B2 CoGa / BLYP / DOS near E$_F$ (about ±0.4 eV): 0.724 states/eV per atom
La2Y2PSbBi2 (P2/m) / r²SCAN+SOC / DOS near E$_F$ (about ±0.4 eV): 0.191 states/eV per atom